DFT results

Ru(0001), with a quarter layer of O in hcp hollows (2×2) versus amorphous SiO2 with 4.1 OH per nm², initial uptake of HfCl4 with no inhibitor, precursor at 10 Pa by transition-state theory on optB88-vdW//r²SCAN+rVV10 (no better than guessing on published processes) (remark: r2SCAN+rVV10 missed its lab check on sticking probabilities; first steps on ideal surfaces, not a film's selectivity; one patch of a glass that a learned potential made; the slab has a lower form; this approach missed its lab check on selectivity; uptake on O-covered Ru may be too high) -> log10 of the uptake rate on O-covered Ru over that on SiO2 (150 °C) 0.0, log10 of the uptake rate on O-covered Ru over that on SiO2 (250 °C) 0.0, log10 of the uptake rate on O-covered Ru over that on SiO2 (350 °C) 0.1